We ran vdW-DF3-opt2 on LiDyS₂ in R3̄m and found that its cell volume per atom is 19.8 A^3/atom.
We ran HSEsol on CaAl2Si2-type BaMg₂As₂ in P3̄m1 and found that its theoretical E_g^dir is 2.21 eV, its crystal density is 4.23 g cm⁻³ and its energy relative to competing phases is -126 meV atom⁻¹.
We ran r²SCAN+U fit to orders on MgMn₂(BO₃)₂ in P2₁2₁2 (transition: Néel) and found that its Néel temperature in the mean-field approximation from a fit to the energies of magnetic configurations is 55 K, its θ_CW (fit to energies of magnetic configurations) is -68 K, its magnon bandwidth from energy mapping is 7 meV and its spin-wave velocity v_sw from exchange constants fitted to different magnetic orders is 1.1 km/s.
When U₂Pd₂Sn in P4/mbm is calculated with r2SCAN, the cell volume per atom is 22.8 A^3/atom.